DFT results

At the PET-MAD-S 1.6 (machine-learned potential) level, Sc (scandium) in #166 (biaxially strained by +2% in the (0001) plane) shows an energy difference ΔE with respect to the unstrained lattice of 6.611 meV/atom and an average in-plane stress (σxx + σyy)/2 (tensile > 0) of 1.997 GPa. According to PET-OMat-S (machine-learned potential), AlNb₄C₃ MAX phase (under uniaxial strain of +1.5% in the [1-100] direction, other dimensions fixed) has an energy difference ΔE with respect to the unstrained lattice of 3.493 meV/atom and a stress along the uniaxial loading direction (positive for tension) of 5.586 GPa. At the GFN1-xTB (tight binding) level, titanium dioxide-B (biaxially strained by -3% in the (001) plane) shows an energy difference ΔE with respect to the unstrained lattice of 19.36 meV/atom and an average in-plane stress (σxx + σyy)/2 (tensile > 0) of -10.23 GPa. At the PET-OMat-S (machine-learned potential) level, WC-type niobium nitride (+2.4% (10-10) biaxial strain, out-of-plane dimension fixed) shows an energy difference ΔE with respect to the unstrained lattice of 30.42 meV/atom and an average in-plane stress (σxx + σyy)/2 (tensile > 0) of 17.19 GPa. At the DFT (PBEsol) level, SnGeSeTe in R3m (-1.5% biaxial strain in the (0001) plane) shows an energy difference ΔE with respect to the unstrained lattice of 3.476 meV/atom and an average in-plane stress (σxx + σyy)/2 (tensile > 0) of -1.353 GPa. At the PBEsol+D3(BJ) level, cubic perovskite lanthanum aluminate (biaxially strained by +0.8% in the (001) plane) shows an energy difference ΔE with respect to the unstrained lattice of 1.764 meV/atom and an average in-plane stress (σxx + σyy)/2 (tensile > 0) of 3.279 GPa. According to DFT (r2SCAN), Zn₁₀CdCa in #191 (uniaxial [11-20] strain of +1.2%) (remark: doubtful) has an energy difference ΔE with respect to the unstrained lattice of -0.707 meV/atom. According to DFT (LDA), AlGaSb₂ in #156 (biaxially strained by -1.5% in the (11-20) plane) has an energy difference ΔE with respect to the unstrained lattice of 4.778 meV/atom and an average in-plane stress (σxx + σyy)/2 (tensile > 0) of -1.829 GPa. According to DFT (PBE), wurtzite CdO in P63mc (+2% biaxial strain in the (11-20) plane, other dimensions held) has an energy difference ΔE with respect to the unstrained lattice of 7.809 meV/atom and an average in-plane stress (σxx + σyy)/2 (tensile > 0) of 3.522 GPa. According to SevenNet-l3i5 (machine-learned potential), Ga₂AlInO₆ in #8 (uniaxial [100] strain of +2.4%) has an energy difference ΔE with respect to the unstrained lattice of 9.643 meV/atom and a stress along the uniaxial loading direction (positive for tension) of 1.548 GPa. At the PET-MAD-S 1.6 (machine-learned potential) level, hexagonal molybdenum phosphide (-3% (0001) biaxial strain, out-of-plane dimension fixed) shows an energy difference ΔE with respect to the unstrained lattice of 35.33 meV/atom and an average in-plane stress (σxx + σyy)/2 (tensile > 0) of -13.85 GPa. According to DFT (LDA), Sn₂SSe in #166 (biaxially strained by -2% in the (10-10) plane) has an energy difference ΔE with respect to the unstrained lattice of 5.418 meV/atom and an average in-plane stress (σxx + σyy)/2 (tensile > 0) of -1.794 GPa. According to SevenNet-l3i5 (machine-learned potential), Ge₂SeTe in #8 (biaxially strained by -2% in the (010) plane) has an energy difference ΔE with respect to the unstrained lattice of 4.128 meV/atom and an average in-plane stress (σxx + σyy)/2 (tensile > 0) of -1.324 GPa. At the PET-OMat-S (machine-learned potential) level, HfSiO₄ (hafnium silicate) in #65 (uniaxial [001] strain of -0.75%) shows an energy difference ΔE with respect to the unstrained lattice of 0.629 meV/atom and a stress along the uniaxial loading direction (positive for tension) of -2.673 GPa. At the rigid-ion Morse (force field) level, cubic barium zirconate in #221 (uniaxial [001] strain of -2.4%) shows an energy difference ΔE with respect to the unstrained lattice of 10.20 meV/atom and a stress along the uniaxial loading direction (positive for tension) of -9.623 GPa. According to PET-OMat-S (machine-learned potential), FeMn₂Te₃ in #167 (biaxially strained by -3% in the (0001) plane) (remark: doubtful: it relaxed to a cell whose proportions differ from the given one's by over 8%) has an energy difference ΔE with respect to the unstrained lattice of 9.896 meV/atom and an average in-plane stress (σxx + σyy)/2 (tensile > 0) of -2.366 GPa. According to GFN1-xTB (tight binding), Ge₄Si₃ in #160 (-3.6% (0001) biaxial strain, out-of-plane dimension fixed) has an energy difference ΔE with respect to the unstrained lattice of 38.98 meV/atom and an average in-plane stress (σxx + σyy)/2 (tensile > 0) of -8.092 GPa. At the PBE+D3(BJ) level, enargite (Cu₃AsS₄) (+1.5% (001) biaxial strain, out-of-plane dimension fixed) shows an energy difference ΔE with respect to the unstrained lattice of 4.515 meV/atom and an average in-plane stress (σxx + σyy)/2 (tensile > 0) of 2.603 GPa. According to DFT (PBE), silicon-XII (uniaxial [0001] strain of -0.5%) has an energy difference ΔE with respect to the unstrained lattice of 0.181 meV/atom and a stress along the uniaxial loading direction (positive for tension) of -0.618 GPa. At the r2SCAN+rVV10 level, Cd2Zn2S3Se in P3m1 (+1% biaxial strain in the (0001) plane) shows an energy difference ΔE with respect to the unstrained lattice of 1.578 meV/atom and an average in-plane stress (σxx + σyy)/2 (tensile > 0) of 1.086 GPa. According to DFT (PBEsol), VTa₂N₃ in #174 (uniaxial [1-100] strain of -0.8%) has an energy difference ΔE with respect to the unstrained lattice of 0.910 meV/atom and a stress along the uniaxial loading direction (positive for tension) of -3.364 GPa. At the rigid-ion Morse (force field) level, TiSiO₄ (titanium orthosilicate) in #65 (uniaxial [001] strain of +1.5%) shows an energy difference ΔE with respect to the unstrained lattice of 2.195 meV/atom and a stress along the uniaxial loading direction (positive for tension) of 4.945 GPa. According to GFN1-xTB (tight binding), Ga4Al2P3As3 in Cm (+1% uniaxial strain along [010]) has an energy difference ΔE with respect to the unstrained lattice of 0.632 meV/atom and a stress along the uniaxial loading direction (positive for tension) of 0.904 GPa. According to DFT (PBE), GeHf₅N₈ in #82 (biaxially strained by +2% in the (001) plane) has an energy difference ΔE with respect to the unstrained lattice of 7.875 meV/atom and an average in-plane stress (σxx + σyy)/2 (tensile > 0) of 5.008 GPa. According to PET-OMat-S (machine-learned potential), pyrochlore Mo₂Gd₂O₇ (uniaxial [001] strain of +1%) has an energy difference ΔE with respect to the unstrained lattice of 0.852 meV/atom and a stress along the uniaxial loading direction (positive for tension) of 2.066 GPa. According to PET-OMat-S (machine-learned potential), rutile germanium dioxide in #136 (biaxially strained by +1% in the (001) plane) has an energy difference ΔE with respect to the unstrained lattice of 1.773 meV/atom and an average in-plane stress (σxx + σyy)/2 (tensile > 0) of 2.810 GPa. According to MEAM (force field), wurtzite AlN in P63mc (+2% biaxial strain in the (0001) plane) has an energy difference ΔE with respect to the unstrained lattice of 8.400 meV/atom and an average in-plane stress (σxx + σyy)/2 (tensile > 0) of 5.885 GPa. According to DFT (PBEsol), Zn₃HgS₄ in #156 (biaxially strained by +2% in the (10-10) plane) has an energy difference ΔE with respect to the unstrained lattice of 5.934 meV/atom and an average in-plane stress (σxx + σyy)/2 (tensile > 0) of 2.398 GPa. At the SevenNet-l3i5 (machine-learned potential) level, PdCoSi₂ in #11 (shear strain of +2.4% between the [100] and [010] directions) shows an energy difference ΔE with respect to the unstrained lattice of 1.172 meV/atom and a shear stress of 1.165 GPa. According to MACE-MPA-0 (machine-learned potential), Ni₂La₃B₂N₃ in #139 (biaxially strained by -1.2% in the (001) plane) has an energy difference ΔE with respect to the unstrained lattice of 2.739 meV/atom and an average in-plane stress (σxx + σyy)/2 (tensile > 0) of -2.620 GPa. At the PBEsol+U level, ZnMgSeTe in #25 (+1.5% (001) biaxial strain, out-of-plane dimension fixed) shows an energy difference ΔE with respect to the unstrained lattice of 3.572 meV/atom and an average in-plane stress (σxx + σyy)/2 (tensile > 0) of 1.458 GPa. At the SevenNet-l3i5 (machine-learned potential) level, Fe3NiSi in P213 (+3.6% biaxial strain in the (001) plane, other dimensions held) shows an energy difference ΔE with respect to the unstrained lattice of 33.96 meV/atom and an average in-plane stress (σxx + σyy)/2 (tensile > 0) of 12.25 GPa.